First-principles data

Crystal	Case	Functional	Remark	Result
amorphous Si3N4 surface with 4.3 NH2 and 4.3 NH groups per nm²	C atom (in C2H4; bonded to 2 H and C, and to Si of the surface) of reacted C2H4 (inserted into a surface Si-N bond), coverage 0.86 per nm²	PBEsol ΔSCF on r2SCAN+rVV10 geometries	not checked against measurements; one small patch, and a learned potential made the glass; the surface is metastable, as it has a lower form; other products may be lower	C 1s BE shift (reference: C attached to C and 2 H in C2H4 vapor) -2.93 eV
hydroxylated monoclinic HfO2(-111) surface (2.3 terminal OH/nm², 2.3 bridging OH/nm²)	C atom (in C3H7Cl2Si; bonded to 3 H and C) of reacted Si(nPr)Cl3 (split into C3H7Cl2Si (on Hf and O) and Cl (on Hf)), coverage 0.76 per nm²	r2SCAN ΔSCF on r2SCAN+rVV10 geometries	not checked against measurements; other products may be lower	core-level C 1s binding-energy shift (relative to C bonded to 3 H and C in gaseous Si(nPr)Cl3) -1.30 eV; initial-state part of the C 1s shift (relative to C bonded to 3 H and C in gaseous Si(nPr)Cl3) -0.46 eV; final-state (screening) part of the C 1s shift (relative to C bonded to 3 H and C in gaseous Si(nPr)Cl3) -0.84 eV
bare Si(100), with buckled dimers (p(2×2))	C atom (bonded to 3 H and Pt; C-Pt 2.03 Å; one of 2 alike) of intact adsorbed Pt(MeCp)Me3, coverage 0.85 per nm²	HSE06 ΔSCF on r2SCAN+rVV10 geometries	not checked against measurements; partly dissociated, with a bond stretched by over 18%; at best metastable, as a reacted form is lower; less sure, as electrons probably drifted into a level that the hole pulls down	core-level C 1s binding-energy shift (relative to C bonded to 3 H and Pt in gaseous Pt(MeCp)Me3) 0.20 eV
pristine RuAl (110) facet	C atom (bonded to 3 H and C) of intact adsorbed HNEtMe, coverage 1.00 per nm²	r2SCAN ΔSCF on r2SCAN+rVV10 geometries	not checked against measurements	core-level C 1s binding-energy shift (relative to C bonded to 3 H and C in gaseous HNEtMe, after adding the adsorbate-free surface's work function) -0.94 eV; initial-state part of the C 1s shift (relative to C bonded to 3 H and C in gaseous HNEtMe, after adding the adsorbate-free surface's work function) 1.66 eV; final-state (screening) part of the C 1s shift (relative to C bonded to 3 H and C in gaseous HNEtMe, after adding the adsorbate-free surface's work function) -2.60 eV
bare C54-TiSi2(001)	C atom (bonded to 3 H and C; one of 4 alike) of intact adsorbed SiH2(NEt2)2, coverage 0.64 per nm²	r2SCAN ΔSCF on r2SCAN+rVV10 geometries	not checked against measurements; the thin slab distorts; the surface is metastable, as it has a lower form; partly dissociated, with a bond stretched by over 18%	core-level C 1s binding-energy shift (relative to C bonded to 3 H and C in gaseous SiH2(NEt2)2, after adding the adsorbate-free surface's work function) -1.42 eV; initial-state part of the C 1s shift (relative to C bonded to 3 H and C in gaseous SiH2(NEt2)2, after adding the adsorbate-free surface's work function) 0.40 eV; final-state (screening) part of the C 1s shift (relative to C bonded to 3 H and C in gaseous SiH2(NEt2)2, after adding the adsorbate-free surface's work function) -1.82 eV
pristine Ru(0001)	C atom (in C9H15Pt; bonded to H, 2 C and Pt, and to Ru of the surface; C-C 1.46 to 1.48 Å, C-Pt 2.42 Å, C-surface Ru 2.24 Å; one of 2 alike) of the adsorbed product of the step Pt(MeCp)Me3 → C9H15Pt* + H* (Pt(MeCp)Me3 dissociates at a C-H bond of the ring's methyl), coverage 0.99 per nm²	RPBE ΔSCF on r2SCAN+rVV10 geometries	not checked against measurements; the product may have lower forms	core-level C 1s binding-energy shift (relative to C bonded to H, 2 C and Pt in gaseous Pt(MeCp)Me3, 1.43, 1.43 and 2.33 Å from its heavy neighbours, after adding the adsorbate-free surface's work function) -0.37 eV
pristine TiN (100) facet	C atom (bonded to H, 2 C and Ru; one of 5 alike) of intact adsorbed (benzene)(1,3-cyclohexadiene)ruthenium, coverage 0.86 per nm²	PBEsol ΔSCF on r2SCAN+rVV10 geometries	not checked against measurements; partly dissociated, with a bond stretched by over 18%	core-level C 1s binding-energy shift (relative to C bonded to H, 2 C and Ru in gaseous Ru(C6H6)(chd), 1.43, 1.52 and 2.16 Å from its heavy neighbours, after adding the adsorbate-free surface's work function) -1.87 eV
pristine Co(0001)	C atom (bonded to 2 H, C and S) of intact adsorbed EtSH, coverage 1.19 per nm²	r2SCAN ΔSCF on r2SCAN+rVV10 geometries	not checked against measurements; at best metastable, as a reacted form is lower	core-level C 1s binding-energy shift (relative to C bonded to 2 H, C and S in gaseous EtSH, after adding the adsorbate-free surface's work function) -1.37 eV; initial-state part of the C 1s shift (relative to C bonded to 2 H, C and S in gaseous EtSH, after adding the adsorbate-free surface's work function) 1.48 eV; final-state (screening) part of the C 1s shift (relative to C bonded to 2 H, C and S in gaseous EtSH, after adding the adsorbate-free surface's work function) -2.85 eV